DFT results

Task: estimate the r²SCAN result for Sn2ZnPdBa (I-4m2, No. 119).
Answer: DOS at the Fermi level 0.37 per eV per atom

Task: estimate the r²SCAN result for MgLaSi (Pnma, No. 62).
Answer: DOS at the Fermi level 0.48 per eV per atom

Task: estimate the r²SCAN result for CoMoTi6 (I4/mmm, No. 139).
Answer: DOS at the Fermi level 1.02 per eV per atom

Task: estimate the r²SCAN result for Ga2NbTa3B2 (P3m1, No. 156).
Answer: DOS at the Fermi level 0.22 per eV per atom

Task: estimate the r²SCAN result for MgNi10P3 (Fm-3m).
Answer: DOS at the Fermi level 0.52 per eV per atom

Q: What does r²SCAN give for Sn2Au3PdLa2 (P3m1, No. 156)?
A: The DOS at the Fermi level is 0.64 per eV per atom.

Task: estimate the r²SCAN result for NiTi (P-3, No. 147).
Answer: DOS at the Fermi level 0.70 per eV per atom

Task: estimate the r²SCAN result for RhCu4Zn5 (P4/mmm).
Answer: DOS at the Fermi level 0.26 per eV per atom

Q: What does r²SCAN give for PtMnBi2O8 (Cmmm, No. 65)?
A: The DOS at the Fermi level is 0.22 per eV per atom.

Task: estimate the r²SCAN result for Pt6FeMn (P4/mmm, No. 123).
Answer: DOS at the Fermi level 0.62 per eV per atom

Q: What does r²SCAN give for VPt2Ag (P4/mmm)?
A: The DOS at the Fermi level is 0.73 per eV per atom.

Q: What does r²SCAN give for CeIrGeH (P-6m2)?
A: The DOS at the Fermi level is 0.72 per eV per atom.